First-principles data

Task: estimate the r2SCAN meta-GGA result for the (101) surface of AgInI2 (I4/mcm).
Answer: surface energy γ 0.11 J/m^2

Task: estimate the r2SCAN meta-GGA result for the (201) surface of As2Se3 (C2/m).
Answer: surface energy γ 0.08 J/m^2

Task: estimate the r2SCAN meta-GGA result for Bi2CaO6(2-1-11) (No. 162).
Answer: surface energy γ 0.85 J/m^2

Task: estimate the r2SCAN+rVV10 result for CsAsTe(121) (No. 82) (remark: perhaps lowered by a distortion).
Answer: surface energy γ 0.20 J/m^2

Q: What does r2SCAN+rVV10 give for Sn3Pb5TiCs12S4(001) (No. 1) (remark: may be polar)?
A: The surface energy γ is 0.24 J/m^2.

Q: What does r2SCAN meta-GGA give for cotunnite-type zirconia(011)?
A: The surface energy γ is 1.34 J/m^2.
In the lab, ZrO2 (amorphous) shows a mean surface energy of 0.7 J/m² (surface enthalpy, derived from calorimetric data).

Task: estimate the r2SCAN meta-GGA result for NbTaO4(100) (No. 109).
Answer: surface energy γ 1.14 J/m^2

Q: What does r2SCAN+rVV10 give for CdSrFr2At6(10-1) (No. 14) (remark: perhaps lowered by a distortion)?
A: The surface energy γ is 0.19 J/m^2.

Task: estimate the r2SCAN meta-GGA result for Ni2FeGe2(20-1) (No. 8).
Answer: surface energy γ 1.45 J/m^2

Task: estimate the r2SCAN meta-GGA result for MoTiC2(10-14) (No. 166).
Answer: surface energy γ 1.43 J/m^2

Q: What does r2SCAN+rVV10 give for AuCu2AsS4(211) (No. 121)?
A: The surface energy γ is 0.44 J/m^2.

Task: estimate the r2SCAN meta-GGA result for the (110) surface of FeIr2Be (Fm-3m).
Answer: surface energy γ 2.72 J/m^2

Task: estimate the r2SCAN+rVV10 result for the (100) surface of Mn2GeVTe2 (Cmcm).
Answer: surface energy γ 0.42 J/m^2

Q: What does r2SCAN meta-GGA give for a (100) slab of dibarium ferrite (Ba2Fe2O5) (No. 1) (remark: may be polar)?
A: The surface energy γ is 0.86 J/m^2.

Q: What does r2SCAN meta-GGA give for MnTaLiH6(111) (No. 216)?
A: The surface energy γ is 0.60 J/m^2.

Task: estimate the r2SCAN meta-GGA result for Zn3Hf(110) (No. 225).
Answer: surface energy γ 1.08 J/m^2

Task: estimate the r2SCAN meta-GGA result for a (31-3) slab of lanthanum yttrium oxide (LaYO3) (No. 8).
Answer: surface energy γ 1.02 J/m^2

Task: estimate the r2SCAN meta-GGA result for Pd15P2(3-1-21) (No. 148).
Answer: surface energy γ 1.49 J/m^2

Q: What does r2SCAN meta-GGA give for NiCoMg4(110) (No. 216)?
A: The surface energy γ is 1.14 J/m^2.

Q: What does r2SCAN meta-GGA give for a (131) slab of rubidium fluoride (RbF) (No. 63) (remark: perhaps lowered by a distortion)?
A: The surface energy γ is 0.27 J/m^2.

Q: What does r2SCAN meta-GGA give for CoW2B2(211) (No. 127) (spin polarization neglected)?
A: The surface energy γ is 3.18 J/m^2.

Q: What does r2SCAN meta-GGA give for the (116) surface of Sr2MgMn2As2O2 (I4/mmm)?
A: The surface energy γ is 1.18 J/m^2.

Task: estimate the r2SCAN meta-GGA result for Pd2Co3V(110) (No. 47).
Answer: surface energy γ 1.78 J/m^2

Q: What does r2SCAN meta-GGA give for a (010) slab of dihafnium silicide (Hf2Si) (No. 70)?
A: The surface energy γ is 2.31 J/m^2.

Q: What does r2SCAN+rVV10 give for the (10-5) surface of As2O3 (P21)?
A: The surface energy γ is 0.40 J/m^2.

Task: estimate the r2SCAN meta-GGA result for the (110) surface of Fe9Si (I41/a).
Answer: surface energy γ 2.46 J/m^2

Q: What does r2SCAN meta-GGA give for double perovskite neodymium magnesium titanate(11-3)?
A: The surface energy γ is 1.34 J/m^2.

Task: estimate the r2SCAN meta-GGA result for the (102) surface of Ni5SiB2 (I4/mcm) (no spin).
Answer: surface energy γ 2.02 J/m^2

Task: estimate the r2SCAN+rVV10 result for the (010) surface of Na3LiCd2Bi2O (Immm) (remark: perhaps lowered by a distortion).
Answer: surface energy γ 0.44 J/m^2

Task: estimate the r2SCAN meta-GGA result for brownmillerite dicalcium aluminate(110).
Answer: surface energy γ 1.53 J/m^2

Q: What does r2SCAN+rVV10 give for chalcopyrite zinc tin arsenide(110)?
A: The surface energy γ is 0.80 J/m^2.

Task: estimate the r2SCAN meta-GGA result for a (11-20) slab of strontium arsenide (Sr3As2) (No. 167).
Answer: surface energy γ 0.66 J/m^2